First-principles data

Q: What does r2SCAN give for ZrPt$_5$Ag$_2$ (I4/mmm, tetragonal)?
A: The ρ is 16.31 g cm⁻³, the average nearest-neighbor distance is 2.818 Å, the cell length a is 4.041 Å, the lattice constant c is 15.99 Å and the average of the 12 shortest interatomic distances from the Pt site is 2.842 Å.

Task: estimate the r2SCAN result for InGa$_2$AlAs$_4$ (Pm, monoclinic) (+1.5% uniaxial strain along [100]).
Answer: mean atomic volume 24.3 A^3/atom

Task: estimate the MS2 result for D022 Pd$_3$In (-2% biaxial strain in the (001) plane).
Answer: average DOS within approximately ±0.2 eV of the Fermi level 0.543 states/eV per atom and ⟨v$_F$⟩ 5.219 10⁵ m/s

Task: estimate the r2SCAN result for Sc$_2$S$_3$ (Fddd, orthorhombic).
Answer: onset of the high-absorption region (α ≥ 10/μm) 2.531 eV, R at 589 nm 28.18 %, refractive index at 589 nm 3.263, extinction coefficient k at 589 nm 0.036 and refractive index at 193 nm 1.767

Task: estimate the LDA result for YZrSbO$_6$ (P$\bar{3}$1m, trigonal) (remark: doubtful: it includes the strain energy of another functional's geometry).
Answer: energy difference ΔE with respect to the P312 ordered configuration 9.057 meV atom⁻¹

Task: estimate the r2SCAN+SOC result for Sc$_6$PtSe$_2$ (P$\bar{6}$2m, hexagonal).
Answer: average DOS within approximately ±0.2 eV of the Fermi level 1.029 states/eV per atom

Task: estimate the PBEsol result for MgCd$_4$S$_3$Te$_2$ (R3m, rhombohedral) (+1.5% uniaxial strain along [0001]).
Answer: E$_{strain}$ 1.092 meV atom⁻¹ and σ$_{uniaxial}$ (tensile > 0) 0.918 GPa

Q: What does PET-OMAD-S+D3(BJ) (machine-learned potential) give for InGa$_7$Te$_2$Se$_6$ (P3m1, trigonal) (at 6 GPa)?
A: The mean atomic volume is 22.0 A^3/atom.

Q: What does r2SCAN+rVV10 give for Nb$_3$Mo$_3$PbGe (R3, rhombohedral)?
A: The calculated E$_g$ is 0.00 eV.

Q: What does CAM-B3LYP give for Cs2InBr4Cl (I4mm)?
A: The calculated smallest direct gap is 6.532 eV.

Task: estimate the r2SCAN0 result for CaBAsO$_5$ (P3$_1$21, trigonal).
Answer: calculated smallest direct gap 6.342 eV

Task: estimate the r2SCAN result for ZrMn$_2$Pd$_9$ (P4/mmm, tetragonal).
Answer: average DOS within approximately ±0.4 eV of the Fermi level 0.628 states/eV per atom, DOS spin polarization near E$_F$ -9.29 % and maximum site-projected spin moment 4.204 μ_B